DFT results

MgH₂ (Imma, no. 74), Imma symmetry before relaxation
functional: LAK
energy difference ΔE vs. the rutile-type polymorph: 96.44 meV/atom

TiWO₅ (Amm2, no. 38), [100], [010] shear strain component = +2.25%
functional: GGA-PBEsol
mean density of states in a window of roughly ±0.2 eV centred on EF: 0.087 states/eV per atom
E(ε) − E(0): 1.325 meV/atom
shear stress component: 1.452 GPa

Rb₂TiF₆ (P-3m1, no. 164)
functional: GGA-PBEsol
V/N: 15.9 Å^3/atom

La₂YLuO₆ (Pm, no. 6), (100) in-plane biaxial strain of -1.6%
functional: GGA-PBE
a: 6.065 Å
unit-cell edge length b: 3.723 Å
c: 6.545 Å
density: 7.164 g/cc
mean nearest-neighbour distance: 2.261 Å
minimum first-shell distance around Lu: 2.175 Å

HfTi₃Si₄ (Pmmn, no. 59)
functional: GGA-PBEsol
mean density of states in a window of roughly ±0.4 eV centred on EF: 0.575 states/eV per atom

K₂BiNbO₆ (Fm-3m, no. 225)
functional: GGA-PBE
density: 5.640 g/cc
mean nearest-neighbour distance: 2.193 Å
a: 8.246 Å
mean distance between the bismuth site and the 6 closest atoms: 2.128 Å

hexagonal Gd2O3 (P-3m1), -4.5% uniaxial strain along [1-100], other dimensions held
functional: r²SCAN
net magnetization: 2.80 Bohr magnetons per atom

PbCl₂, freestanding sheet
functional: GGA-PBEsol
a: 4.278 Å
mean nearest-neighbour distance: 2.890 Å
thickness d from the bottommost to the topmost atom: 3.000 Å

Pb2CuTeO6 (I4/m), +1% biaxial strain in the (001) plane
functional: PBE+U
net magnetization: 0.10 Bohr magnetons per atom

HgZnSe2 (R3m), +2% biaxial strain in the (0001) plane
functional: optB86b-vdW
remark: without LO-TO splitting
highest Γ-point phonon frequency: 200 cm^-1

B₂Al₃P₄As (R3m, no. 160)
functional: GGA-PBEsol
B0: 98 GPa

Y3AlO6 (R3), -3.6% uniaxial strain along [11-20], other dimensions held
functional: PET-MAD-S 1.6 (machine-learned potential)
E(ε) − E(0): 15.70 meV/atom
tension-positive uniaxial stress: -11.13 GPa